Simulation summary

Q: What does optB88-vdW give for a neutral Pd vacancy in CaPd2As2 (space group I4/mmm) (25-atom cell, from the pure elements)?
A: The formation energy E_f is 0.39 eV.

Task: estimate the PET-OMAD-S (machine-learned potential) result for a neutral C interstitial in omega-Zr (space group P6/mmm) (36-atom cell, from the pure elements).
Answer: formation energy E_f -1.38 eV